Calculated properties

With PET-OMat-S (machine-learned potential), we obtain for Ba2SnTiO6 (space group Amm2) a volume of 14.2 Å³ per atom.
With DFT (r2SCAN), we obtain for RhRu (space group R-3m) a computed band gap of 0.00 eV.
With DFT (r2SCAN), we obtain for Rh3PtNi2Al6 (space group P4mm) (-1.5% biaxial strain in the (001) plane) a strain normal to the (001) plane of 2.445 %.
With r²SCAN+rVV10, we obtain for CsCl-type BrCs (space group Pm-3m) a volume of 38.9 Å³ per atom.